Calculated properties

amorphous Ga2O3 (a-Ga2O3), O atom (bonded to 3 Ga; 3.12 Å from the defect) at interstitial H (charge -1; as H on metal; nearest metals Ga at 1.5 Å, Ga at 3.0 Å, Ga at 3.1 Å, Ga at 3.1 Å and Ga at 3.2 Å); HSE06 on r²SCAN geometries (remark: such values missed their lab check; a learned potential made the glass; usually not the lowest form at this charge); ¹⁷O quadrupole coupling C_Q (eQV_zz/h): 5.91 MHz
amorphous In-Ga-Zn oxide (In:Ga:Zn = 1:3:6), O atom (bonded to 1 In, 1 Ga and 2 Zn; 2.88 Å from the defect) at an O vacancy (charge 0; the missing O was bonded to 2 In, 1 Ga and 1 Zn; nearest metals Zn at 1.8 Å, In at 1.8 Å, Ga at 2.3 Å, In at 2.6 Å and Zn at 3.3 Å); r2SCAN (remark: such values missed their lab check; a learned potential made the glass; it may ionize in a larger cell); ¹⁷O quadrupole coupling C_Q (eQV_zz/h): -2.65 MHz; asymmetry parameter η of the electric field gradient tensor: 0.77
amorphous gallium-zinc oxide (5:1 Ga:Zn), O atom (bonded to 2 Ga and 1 Zn at 1.89 to 1.90 Å), non-defective cell, melt-quench realization 2; LAK on r²SCAN geometries (remark: such values missed their lab check; a learned potential made the glass); ¹⁷O quadrupole coupling C_Q (eQV_zz/h): 4.26 MHz
amorphous In-Ga-Zn oxide (In:Ga:Zn = 2:1:1), O atom (bonded to 2 In, 1 Ga and 1 Zn; 3.68 Å from the defect) at an O vacancy holding one H (charge +1; as H on metal; the missing O was bonded to 1 In, 1 Ga and 2 Zn; nearest metals In at 1.9 Å, Zn at 2.0 Å, Zn at 2.1 Å, Ga at 2.2 Å and Ga at 3.6 Å); r2SCAN (remark: such values missed their lab check; a learned potential made the glass); ¹⁷O quadrupole coupling C_Q (eQV_zz/h): -0.59 MHz; asymmetry parameter η of the electric field gradient tensor: 0.67
non-crystalline In–Ga–Zn oxide with [In]:[Ga]:[Zn] = 1:4:1, O atom (bonded to 1 In and 3 Ga; 2.30 Å from the defect) at interstitial H (charge -1; as H on metal; nearest metals Ga at 1.6 Å, Ga at 1.7 Å, Ga at 2.9 Å, Ga at 3.1 Å and Ga at 3.2 Å); LAK on r²SCAN geometries (remark: such values missed their lab check; a learned potential made the glass; usually not the lowest form at this charge); ¹⁷O quadrupole coupling C_Q (eQV_zz/h): 1.54 MHz
amorphous indium-zinc oxide (1:5 In:Zn), O atom (bonded to 1 In and 3 Zn; 3.95 Å from the defect) at interstitial H (charge +1; as a hydroxyl; nearest metals Zn at 2.5 Å, Zn at 2.5 Å, Zn at 2.5 Å, Zn at 2.6 Å and Zn at 2.7 Å); HSE06 on r²SCAN geometries (remark: such values missed their lab check; a learned potential made the glass; the sign means little, as η is near 1); ¹⁷O quadrupole coupling C_Q (eQV_zz/h): -1.75 MHz
amorphous indium-gallium oxide (3:1 In:Ga), O atom (bonded to 3 In at 2.08 to 2.21 Å), non-defective cell, melt-quench realization 2; LAK on r²SCAN geometries (remark: such values missed their lab check; a learned potential made the glass); ¹⁷O quadrupole coupling C_Q (eQV_zz/h): 4.63 MHz
low-density amorphous InGaZnO4 (4.75 g/cm³), O atom (bonded to 1 In, 1 Ga and 1 Zn; 2.70 Å from the defect) (the lower in coupling of 2 such) at an O vacancy holding one H (charge -1; as H on metal; the missing O was bonded to 1 In and 2 Ga; nearest metals Ga at 1.6 Å, Ga at 1.8 Å, In at 2.3 Å, Zn at 3.2 Å and Zn at 3.2 Å); r2SCAN (remark: such values missed their lab check; a learned potential made the glass; metals trap two of the electrons, and in HSE06 such forms are almost never as stable as charge +1); ¹⁷O quadrupole coupling C_Q (eQV_zz/h): -4.04 MHz; asymmetry parameter η of the electric field gradient tensor: 0.84
non-crystalline In–Ga–Zn oxide with [In]:[Ga]:[Zn] = 1:1:2, O atom (bonded to 2 In and 1 Zn; to 2 In and 2 Zn without the defect; 2.81 Å from the defect) at an O vacancy (charge +2; the missing O was bonded to 1 In, 1 Ga and 2 Zn; nearest metals Zn at 2.4 Å, In at 2.4 Å, Zn at 2.6 Å, Ga at 2.8 Å and Ga at 3.6 Å); HSE06 on r²SCAN geometries (remark: such values missed their lab check; a learned potential made the glass; includes a lasting rearrangement of the glass); ¹⁷O quadrupole coupling C_Q (eQV_zz/h): 5.00 MHz
amorphous In-Ga-Zn oxide (In:Ga:Zn = 3:1:2), O atom (of a hydroxyl; neighbours In at 2.20 Å (which has 6 O), In at 2.23 Å (6 O), In at 2.27 Å (5 O); H at 0.999 Å; 1.0 Å from the defect) at interstitial H (charge +1; as a hydroxyl; nearest metals In at 2.6 Å, In at 2.6 Å, In at 2.7 Å, Ga at 2.8 Å and Ga at 2.9 Å); r2SCAN (remark: such values missed their lab check; a learned potential made the glass); ¹⁷O quadrupole coupling C_Q (eQV_zz/h): -4.28 MHz; asymmetry parameter η of the electric field gradient tensor: 0.63
non-crystalline In–Ga–Zn oxide with [In]:[Ga]:[Zn] = 3:1:1, O atom (bonded to 4 In; 2.72 Å from the defect) at an O vacancy holding one H (charge +1; as H on metal; the missing O was bonded to 2 In, 1 Ga and 1 Zn; nearest metals Ga at 1.9 Å, In at 2.4 Å, In at 2.5 Å, Zn at 2.6 Å and In at 3.4 Å); HSE06 on r²SCAN geometries (remark: such values missed their lab check; a learned potential made the glass); ¹⁷O quadrupole coupling C_Q (eQV_zz/h): 6.14 MHz
non-crystalline In–Ga–Zn oxide with [In]:[Ga]:[Zn] = 5:1:6, O atom (bonded to 2 In and 2 Zn; 3.05 Å from the defect) at an O vacancy holding one H (charge +1; as H on metal; the missing O was bonded to 1 In, 1 Ga and 1 Zn; nearest metals Zn at 1.8 Å, Ga at 2.0 Å, In at 2.7 Å, Zn at 3.3 Å and Zn at 3.4 Å); HSE06 on r²SCAN geometries (remark: such values missed their lab check; a learned potential made the glass); ¹⁷O quadrupole coupling C_Q (eQV_zz/h): 2.71 MHz
amorphous In2O3, O atom (bonded to 4 In at 2.07 to 2.28 Å), defect-free, quenched sample 4; HSE06 on r²SCAN geometries (remark: such values missed their lab check; a learned potential made the glass); ¹⁷O quadrupole coupling C_Q (eQV_zz/h): 3.57 MHz
amorphous In-Ga-Zn oxide (In:Ga:Zn = 3:2:1), O atom (bonded to 2 In and 1 Ga; 3.19 Å from the defect) at an O vacancy holding one H (charge +1; as H on metal; the missing O was bonded to 3 In and 1 Ga; nearest metals In at 1.9 Å, In at 2.2 Å, In at 2.6 Å, Ga at 2.7 Å and In at 3.8 Å); r2SCAN (remark: such values missed their lab check; a learned potential made the glass); ¹⁷O quadrupole coupling C_Q (eQV_zz/h): 5.39 MHz; asymmetry parameter η of the electric field gradient tensor: 0.57
amorphous indium-gallium oxide (1:5 In:Ga), O atom (bonded to 1 In and 2 Ga; 3.27 Å from the defect) at an O vacancy holding one H (charge -1; as H on metal; the missing O was bonded to 3 Ga; nearest metals Ga at 1.6 Å, In at 1.8 Å, Ga at 2.1 Å, Ga at 3.1 Å and Ga at 3.4 Å); HSE06 on r²SCAN geometries (remark: such values missed their lab check; a learned potential made the glass; metals trap two of the electrons, and in HSE06 such forms are almost never as stable as charge +1); ¹⁷O quadrupole coupling C_Q (eQV_zz/h): 5.15 MHz
non-crystalline In–Ga–Zn oxide with [In]:[Ga]:[Zn] = 4:2:3, O atom (bonded to 1 In, 1 Ga and 1 Zn; 3.12 Å from the defect) at an O vacancy holding one H (charge +1; as H on metal; the missing O was bonded to 2 In and 2 Zn; nearest metals Zn at 1.8 Å, Zn at 1.9 Å, In at 2.0 Å, In at 2.6 Å and In at 3.7 Å); LAK on r²SCAN geometries (remark: such values missed their lab check; a learned potential made the glass); ¹⁷O quadrupole coupling C_Q (eQV_zz/h): 4.17 MHz
amorphous gallium-zinc oxide (1:2 Ga:Zn), O atom (bonded to 1 Ga and 2 Zn at 1.82 to 1.96 Å), non-defective cell, melt-quench realization 1; LAK on r²SCAN geometries (remark: such values missed their lab check; a learned potential made the glass); ¹⁷O quadrupole coupling C_Q (eQV_zz/h): 4.17 MHz
amorphous In-Ga-Zn oxide (In:Ga:Zn = 2:1:2), O atom (bonded to 3 In; 2.72 Å from the defect) at an O vacancy (charge +2; the missing O was bonded to 2 In and 1 Zn; nearest metals In at 2.3 Å, In at 2.4 Å, Zn at 2.8 Å, In at 2.8 Å and In at 3.1 Å); r2SCAN (remark: such values missed their lab check; a learned potential made the glass); ¹⁷O quadrupole coupling C_Q (eQV_zz/h): 5.88 MHz; asymmetry parameter η of the electric field gradient tensor: 0.36
non-crystalline In–Ga–Zn oxide with [In]:[Ga]:[Zn] = 1:3:2, O atom (bonded to 1 In and 2 Ga; 2.87 Å from the defect) at an O vacancy (charge +2; the missing O was bonded to 2 In and 1 Ga; nearest metals Ga at 2.0 Å, Ga at 2.4 Å, In at 2.4 Å, In at 3.0 Å and Ga at 3.0 Å); HSE06 on r²SCAN geometries (remark: such values missed their lab check; a learned potential made the glass; includes a lasting rearrangement of the glass); ¹⁷O quadrupole coupling C_Q (eQV_zz/h): 5.08 MHz
amorphous indium-zinc oxide (1:1 In:Zn), O atom (bonded to 4 Zn; 3.99 Å from the defect) at interstitial H (charge -1; as a hydroxyl; nearest metals Zn at 2.4 Å, Zn at 2.6 Å, Zn at 2.7 Å, Zn at 2.7 Å and Zn at 2.9 Å); LAK on r²SCAN geometries (remark: such values missed their lab check; a learned potential made the glass; it may ionize in a larger cell; metals trap two of the electrons, and in HSE06 such forms are almost never as stable as charge +1; includes a lasting rearrangement of the glass); ¹⁷O quadrupole coupling C_Q (eQV_zz/h): 1.06 MHz
amorphous In-Ga-Zn oxide (In:Ga:Zn = 4:1:1), O atom (bonded to 3 In at 2.09 to 2.16 Å), defect-free, quenched sample 1; HSE06 on r²SCAN geometries (remark: such values missed their lab check; a learned potential made the glass); ¹⁷O quadrupole coupling C_Q (eQV_zz/h): 2.79 MHz
amorphous indium-gallium oxide (1:1 In:Ga), O atom (bonded to 2 In and 1 Ga; 2.77 Å from the defect) at interstitial H (charge -1; as H on metal; nearest metals Ga at 1.6 Å, Ga at 2.5 Å, Ga at 2.5 Å, In at 2.9 Å and Ga at 3.2 Å); r2SCAN (remark: such values missed their lab check; a learned potential made the glass; usually not the lowest form at this charge); ¹⁷O quadrupole coupling C_Q (eQV_zz/h): 5.56 MHz; asymmetry parameter η of the electric field gradient tensor: 0.36
amorphous indium-gallium oxide (1:2 In:Ga), O atom (bonded to 1 In and 2 Ga; to 3 Ga without the defect; 3.57 Å from the defect) at interstitial H (charge -1; as a hydroxyl; nearest metals Ga at 2.5 Å, In at 2.6 Å, Ga at 2.7 Å, In at 2.7 Å and In at 3.5 Å); r2SCAN (remark: such values missed their lab check; a learned potential made the glass; metals trap two of the electrons, and in HSE06 such forms are almost never as stable as charge +1; includes a lasting rearrangement of the glass); ¹⁷O quadrupole coupling C_Q (eQV_zz/h): 5.10 MHz; asymmetry parameter η of the electric field gradient tensor: 0.40
amorphous gallium-zinc oxide (1:1 Ga:Zn), O atom (bonded to 2 Ga and 1 Zn; 3.27 Å from the defect) at an O vacancy (charge 0; the missing O was bonded to 2 Ga and 2 Zn; nearest metals Zn at 1.7 Å, Ga at 1.8 Å, Ga at 1.8 Å, Zn at 2.6 Å and Zn at 3.1 Å); r2SCAN (remark: such values missed their lab check; a learned potential made the glass; the sign means little, as η is near 1); ¹⁷O quadrupole coupling C_Q (eQV_zz/h): -4.59 MHz; asymmetry parameter η of the electric field gradient tensor: 0.91